Within r2SCAN+SOC, Si replacing Al (SiAl) in intermetallic Zr<sub>5</sub>Cu<sub>2</sub>Al (space group C2/m) (1-in-4 replacement) is found to have a density of states within about 0.4 eV of the Fermi energy of 0.809 states/eV per atom. Within rVV10, a freestanding sheet of Li<sub>2</sub>TeCl<sub>6</sub> (space group P-31m) (1 layer thick) is found to have an electron affinity (EA) of 4.74 eV. RbSbO2 (space group C2/c) was studied in BEEF-vdW (remark: doubtful: it includes the strain energy of another functional's geometry), where its heat of formation equals -1.57 eV atom⁻¹. Within DFT-LDA, the (10-10) surface of Hf2VC3 (space group P-3m1) (5.5 Å film) is found to have a density of states within about 0.2 eV of the Fermi energy of 0.315 states/eV per atom. Within DFT (PBEsol), Ta2NbFe8Ga (space group P3m1) (remark: doubtful) is found to have a density of states within about 0.4 eV of the Fermi energy of 1.196 states/eV per atom, a spin polarization ratio near the Fermi energy of -3.47 % and a highest spin magnetic moment among all atomic sites of 1.191 Bohr magnetons. A (100) slab of ZrMoN (zirconium molybdenum nitride) (space group P4/nmm) (11.2 Å thick layer) was studied in hybrid DFT (HSE06), where its density of states within about 0.2 eV of the Fermi energy equals 0.388 states/eV per atom. HfRuNiSi<sub>2</sub> (hafnium ruthenium nickel silicide) (space group I-4m2) was studied in DFT-LDA, where its density of states within about 0.4 eV of the Fermi energy equals 0.476 states/eV per atom. intermetallic YCu<sub>3</sub>Al<sub>2</sub> (space group P6/mmm) was studied in rev-vdW-DF2, where its density of states within about 0.4 eV of the Fermi energy equals 0.460 states/eV per atom. Within hybrid DFT (HSE06), Ag<sub>2</sub>PbBr<sub>4</sub> (silver lead bromide) (space group C2/m) is found to have a calculated maximum gap around the Fermi energy of 3.432 eV and a calculated energy gap between occupied and unoccupied states of 3.432 eV. A neutral I-on-V antisite in a sheet of MgVI4 (36-atom cell, from the pure elements) was studied in SevenNet-l3i5 (machine-learned potential), where its formation energy equals 1.41 eV. W replacing Nb (WNb) (8-fold site) in NaNb<sub>3</sub>O<sub>8</sub> (sodium triniobate) (space group Ibam) (1-in-6 replacement) was studied in hybrid DFT (HSE06) (remark: doubtful: it includes the strain energy of another functional's geometry), where its substitutional energy equals 3.13 eV. A (100) film of BaMnCoP2 (about 8 Å thick, with Cu for the outermost Mn) was studied in DFT (r2SCAN) (remark: doubtful), where its workfunction equals 3.77 eV. Within hybrid DFT (HSE06), Mo replacing Ca (MoCa) in CaAl<sub>2</sub>O<sub>4</sub> (monocalcium aluminate) (space group P2<sub>1</sub>/m) (1-in-4 replacement) (remark: doubtful) is found to have a highest spin magnetic moment among all atomic sites of 2.442 Bohr magnetons. Within r2SCAN+SOC, CaZn3Ge2 (space group C2/m) is found to have a calculated band gap of 0.00 eV. Within DFT (PBEsol), Sc<sub>3</sub>Ag<sub>3</sub>TeSe<sub>5</sub> (space group P31m) is found to have an orientationally averaged effective hole mass (harmonic average) of 0.229 mₑ, a Voigt–Reuss–Hill shear modulus of 24.00 GPa, an aggregate Young's modulus Y (VRH) of 64.83 GPa, a formation energy referenced to the P-3m1 phases of ScAgTe<sub>2</sub> and ScAgSe<sub>2</sub> of 5.372 meV per atom, a Hill-averaged Poisson ratio of 0.350 and a longitudinal wave velocity of the polycrystalline aggregate of 4.067 km/s. NaAcPb2Se4 (space group I-4m2, No. 119) was studied in DFT (PBEsol), where its electron effective mass m* equals 0.27 mₑ. Within r2SCAN+SOC, Sb replacing Bi (SbBi) (8-fold site) in intermetallic CaCuBi<sub>2</sub> (space group P4/nmm) (1-in-16 replacement) (remark: doubtful: it includes the strain energy of another functional's geometry) is found to have a substitutional energy of -0.13 eV. A (100) slab of intermetallic TiV<sub>6</sub>Mn<sub>2</sub> (space group C2/m) (17.6 Å thick layer) was studied in DFT (r2SCAN), where its density of states within about 0.2 eV of the Fermi energy equals 1.064 states/eV per atom. Within DFT (r2SCAN), the (100) surface of In2W3O12 (space group Pbcn) (13.5 Å film) is found to have an E<sub>surf</sub> of 0.39 J m-2. A (110) slab of intermetallic Ni<sub>4</sub>CuAl<sub>3</sub> (space group P4/mmm) (4.1 Å thick layer) was studied in hybrid DFT (HSE06), where its calculated band gap equals 0.00 eV. Fe3Pd4Co (space group I4/mmm) was studied in DFT (r2SCAN), where its magnetic moment per atom equals 1.58 μB/atom. Within PBEsol0, Al substituting for Fe in FeSO4 (space group Pnma) (1 in 8) (remark: doubtful) is found to have a calculated maximum gap around the Fermi energy of 2.208 eV. MgBiO<sub>3</sub> (magnesium bismuth oxide) (space group R-3) was studied in DFT (PBEsol) (remark: without LO-TO splitting), where its maximum zone-center phonon frequency (no LO-TO splitting) equals 551 1/cm. intermetallic Mg<sub>3</sub>Y<sub>3</sub>Ir<sub>2</sub>Au (space group P-62m) was studied in r2SCAN+SOC (remark: doubtful: it includes the strain energy of another functional's geometry), where its heat of formation equals -0.72 eV atom⁻¹. Within DFT (PBEsol), intermetallic Co<sub>3</sub>Pt<sub>2</sub>Cu<sub>7</sub> (space group P2/m) is found to have a magnetic moment per atom of 0.45 μB/atom. A neutral Si interstitial (Si<sub>i</sub>) in In<sub>2</sub>SiO<sub>5</sub> (space group P-1) (32-atom supercell, referenced to the pure elements) was studied in r2SCAN+D3(BJ)-ATM, where its formation energy equals 3.40 eV. Within WC, the (110) surface of Fe4Co3PtNi2 (space group P4mm) (8.0 Å film) is found to have a density of states within about 0.2 eV of the Fermi energy of 0.782 states/eV per atom, a spin polarization ratio near the Fermi energy of -58.77 % and a highest spin magnetic moment among all atomic sites of 2.971 Bohr magnetons. A (10-10) slab of Mg<sub>2</sub>Ir<sub>3</sub>Sb (magnesium iridium antimonide) (≈8-Å-thick layer with the outermost Mg substituted by Zn, indices in the ordered crystal's lattice basis) was studied in HSEsol, where its workfunction equals 4.96 eV. A neutral missing O atom (VO) (site 1 of 8) in Ta<sub>2</sub>NbSbO<sub>10</sub> (space group Cm) (28-atom supercell) was studied in DFT (PBEsol), where its avg. 1NN radial relaxation around the defect (+ outward, − inward) equals -0.009 Å and its largest host-atom relaxation distance equals 0.443 Å. Lu replacing Ti (LuTi) (11-fold site) in intermetallic Ti<sub>2</sub>Sn (space group P6<sub>3</sub>/mmc) (x_Lu = 4.17%) was studied in hybrid DFT (HSE06) (remark: doubtful: the average over energy may be far from the value at the Fermi level itself, and can even change the other way), where its density of states within about 0.4 eV of the Fermi energy equals 0.469 states/eV per atom. Within DFT (PBEsol), a neutral missing In atom (VIn) (next to 3 P and 1 Sb) in In<sub>3</sub>Al<sub>3</sub>P<sub>4</sub>Sb<sub>2</sub> (space group P1) (48-atom supercell) is found to have a calculated maximum gap around the Fermi energy of 0.495 eV and a calculated energy gap between occupied and unoccupied states of 0.000 eV. SrGeTeO<sub>6</sub> (space group P312) was studied in DFT (PBEsol), where its heat of formation equals -1.93 eV atom⁻¹.